Simulation summary

* Ga₂NP (space group P3m1, no. 156), at the lattice parameters of Ga₂NAs: r2SCAN meta-GGA (remark: without LO-TO splitting) highest Γ-point phonon frequency 600 cm⁻¹
* Nb-Ni compound Nb₃Ni (space group Pm-3n, no. 223): HSE06 hybrid DFT (remark: without LO-TO splitting) highest Γ-point phonon frequency 317 cm⁻¹